First-principles data

At the r2SCAN molecular dynamics level, the recoil ejection of Mo from the surface of initially clean Mo(100) with 10.1 N atoms added per nm² (outward kick perpendicular to the surface on the Mo atom (9 Mo-Mo plus 4 Mo-N surface bonds, 0.25 Å below the top atom), 0.79 nm² supercell at 0 K, one trajectory after 7.634 eV recoil) shows a spin moment inside the atomic spheres of the molybdenum at 176.58 fs of 4.54 μB and a spin moment inside the atomic spheres of the molybdenum at 227.11 fs of 4.56 μB.